DFT results

r2SCAN+rVV10 run on a single Pb adatom on monolayer MoTe2 finished: closest Te separation at the energetically most favourable adsorption site = 2.92 Å, vertical distance above the outermost atom of the clean surface, at the minimum-energy site = 2.84 Å, Bader charge in the ground-state adsorption site = 0.16 e, magnitude of the adatom's Hirshfeld magnetic moment (spin only) at the lowest-energy site = 1.39 μ_B